Computed values

crystal & theory & remark & valence offset (film less substrate) [eV] & conduction offset (film less substrate) [eV] & lab value \\
\hline
cubic CdS(110)/cubic ZrOS(110) stack & r2SCAN+rVV10 with HSE06 band edges & - & 0.513 & -0.859 & - \\
trigonal Nd2O2Se(01-11)/cubic Si(110) stack, lattice match 3 & r2SCAN+rVV10 with HSE06 band edges & 4f levels left out & -1.21 & 0.655 & - \\
orthorhombic CaCl2(100)/cubic Ge(100) stack, lattice match 2 & r2SCAN+rVV10 with HSE06 band edges & - & -3.99 & 2.39 & - \\
R-3m CuAlO2(01-12) on Fm-3m PbS(100) & r2SCAN+rVV10 with HSE06 band edges & - & -0.817 & 2.24 & - \\
tetragonal KN3(100)/hexagonal MoTe2(0001) stack & r2SCAN+rVV10 with HSE06 band edges & - & -1.16 & 3.15 & - \\
I41/amd TiO2(101) on Fd-3m Si(111), fit 2 & r2SCAN+rVV10 with HSE06 band edges & - & -2.80 & -0.321 & the interface of Si with TiO2 (amorphous): conduction band offset = 0.1 eV (TiO2's edge is the higher, film); the interface of Si with TiO2 (anatase): valence band offset = 1 eV (Si's edge is the higher, film, amorphous interfacial layer present, temperature-dependent leakage current) \\
trigonal MgBr2(0001)/hexagonal ZnO(0001)B stack, lattice match 2 & r2SCAN+rVV10 with HSE06 band edges & - & -2.57 & 0.371 & - \\
cubic SiGe(110)/monoclinic Al2O3(100) stack & r2SCAN+rVV10 with HSE06 band edges & - & 3.62 & -2.01 & - \\